Simulation summary

According to B3LYP-D4/C-PCM with no outer waters, aqueous [VO(NH3)(H2O)4]²⁺ (octahedral, doublet) has a d(V–NH3) of 2.100 Å, a length of the terminal V–oxo bond of 1.575 Å, a minimum V–O(H2O) bond distance of 2.064 Å and a greatest vanadium–oxygen bond length to an aqua ligand of 2.243 Å.